First-principles data

PBE run on TaB (tantalum monoboride) (Fm-3m), on the lattice of TaC finished: average DOS within approximately ±0.2 eV of the Fermi level = 0.177 states/eV per atom, average electron speed at the Fermi level = 6.682 10⁵ m/s
PBE run on Pt2ZnCoO4 (P2/m), -2% biaxial strain in the (100) plane finished: average DOS within approximately ±0.2 eV of the Fermi level = 0.601 states/eV per atom, energy difference ΔE with respect to the unstrained lattice = 11.12 meV atom⁻¹, average of the two in-plane principal stresses (tension taken as positive) = -7.910 GPa
PBEsol run on TiTa2W2Cr (C2/m), +3.6% uniaxial strain along [100] finished: average DOS within approximately ±0.2 eV of the Fermi level = 0.448 states/eV per atom, energy difference ΔE with respect to the unstrained lattice = 16.74 meV atom⁻¹, applied uniaxial stress (σ > 0 for tension) = 9.350 GPa
PBEsol run on Sr2FeNbO6 (strontium iron niobate) (P4/mmm), +3% biaxial strain in the (110) plane finished: average DOS within approximately ±0.2 eV of the Fermi level = 0.247 states/eV per atom, near-EF spin polarization = -42.71 %, highest spin moment of any atom = 3.213 Bohr magnetons, energy difference ΔE with respect to the unstrained lattice = 16.28 meV atom⁻¹, average of the two in-plane principal stresses (tension taken as positive) = 6.851 GPa
PBEsol run on FeNbO4 (iron orthoniobate) (Cmmm) (remark: not the ground state; doubtful) finished: average DOS within approximately ±0.2 eV of the Fermi level = 0.169 states/eV per atom, near-EF spin polarization = -30.64 %
r2SCAN run on CdSiF6 (P4/mmm) finished: average DOS within approximately ±0.2 eV of the Fermi level = 0.063 states/eV per atom
AM05 run on TaAg3 (Pm-3m), -1.5% uniaxial strain along [111] finished: average DOS within approximately ±0.2 eV of the Fermi level = 1.781 states/eV per atom, applied uniaxial stress (σ > 0 for tension) = -2.436 GPa
revPBE run on RbBiRu2O6 (P4/mmm), on the lattice of KBiRu2O6 finished: average DOS within approximately ±0.2 eV of the Fermi level = 0.481 states/eV per atom
LDA (VWN) run on SrPt2BiP (I4mm) finished: average DOS within approximately ±0.2 eV of the Fermi level = 0.527 states/eV per atom
revTPSS run on TaSi3Ge4 (P-43m) finished: average DOS within approximately ±0.2 eV of the Fermi level = 0.447 states/eV per atom
SCAN run on W2Mo (P-3m1), +3% biaxial strain in the (0001) plane finished: average DOS within approximately ±0.2 eV of the Fermi level = 0.459 states/eV per atom, average electron speed at the Fermi level = 7.995 10⁵ m/s
LDA (VWN) run on SnMoSe4 (P-6m2) finished: average DOS within approximately ±0.2 eV of the Fermi level = 0.338 states/eV per atom
revPBE run on rutile NbO2 (P42/mnm) finished: average DOS within approximately ±0.2 eV of the Fermi level = 0.512 states/eV per atom
PBE run on AgSe (F-43m) finished: average DOS within approximately ±0.2 eV of the Fermi level = 0.943 states/eV per atom, average electron speed at the Fermi level = 4.781 10⁵ m/s
PW91+SOC run on CaTiPd4P4 (C2/m) finished: average DOS within approximately ±0.2 eV of the Fermi level = 0.467 states/eV per atom
AM05 run on NaSb (Fm-3m) finished: average DOS within approximately ±0.2 eV of the Fermi level = 1.108 states/eV per atom, average electron speed at the Fermi level = 5.047 10⁵ m/s
rev-vdW-DF2 run on PbTl2C2 (P-3m1) finished: average DOS within approximately ±0.2 eV of the Fermi level = 0.701 states/eV per atom
PBE run on Ni3SnPbS2 (R-3m), +1% biaxial strain in the (0001) plane finished: average DOS within approximately ±0.2 eV of the Fermi level = 0.516 states/eV per atom, energy difference ΔE with respect to the unstrained lattice = 0.957 meV atom⁻¹, average of the two in-plane principal stresses (tension taken as positive) = 0.924 GPa
PBEsol run on Hf2Zr2C3N (R-3m), -1.2% biaxial strain in the (0001) plane finished: average DOS within approximately ±0.2 eV of the Fermi level = 0.175 states/eV per atom, energy difference ΔE with respect to the unstrained lattice = 6.441 meV atom⁻¹, average of the two in-plane principal stresses (tension taken as positive) = -6.920 GPa
PBEsol run on GaNbSe4 (P2/m), -0.8% biaxial strain in the (100) plane finished: average DOS within approximately ±0.2 eV of the Fermi level = 0.339 states/eV per atom
r2SCAN+SOC run on Pb2CuCdO4 (P4/mmm), at 6 GPa finished: average DOS within approximately ±0.2 eV of the Fermi level = 0.103 states/eV per atom
PW91 run on Si4GeC3 (P-43m) (remark: doubtful) finished: average DOS within approximately ±0.2 eV of the Fermi level = 0.105 states/eV per atom
PBEsol run on β-NiZn (Pm-3m) finished: average DOS within approximately ±0.2 eV of the Fermi level = 0.574 states/eV per atom, total energy with respect to the P4/mmm structure = 16.37 meV atom⁻¹
vdW-DF-C09 run on Zn3In2 (R-3m) finished: average DOS within approximately ±0.2 eV of the Fermi level = 0.268 states/eV per atom
PBE run on SrYCo4C4 (F222) finished: average DOS within approximately ±0.2 eV of the Fermi level = 0.679 states/eV per atom
PBEsol run on CoAuSi2 (Pmn21), -3.6% uniaxial strain along [100], other dimensions held finished: average DOS within approximately ±0.2 eV of the Fermi level = 0.359 states/eV per atom
PBE run on Hg3SeTe2 (P-3m1) (remark: doubtful) finished: average DOS within approximately ±0.2 eV of the Fermi level = 0.515 states/eV per atom
r2SCAN run on LaSc2AlN4 (I-4m2), on the lattice of InSc2AlN4 finished: average DOS within approximately ±0.2 eV of the Fermi level = 0.077 states/eV per atom
WC run on TiSnO (P3m1) finished: average DOS within approximately ±0.2 eV of the Fermi level = 0.471 states/eV per atom, average electron speed at the Fermi level = 4.015 10⁵ m/s
PW91 run on Ni6SbS2 (I4mm) finished: average DOS within approximately ±0.2 eV of the Fermi level = 0.808 states/eV per atom
PBEsol run on TiPd3Al2 (P-3m1) finished: average DOS within approximately ±0.2 eV of the Fermi level = 0.380 states/eV per atom
vdW-DF-cx run on ZrCuPb2 (P4/nmm) finished: average DOS within approximately ±0.2 eV of the Fermi level = 0.533 states/eV per atom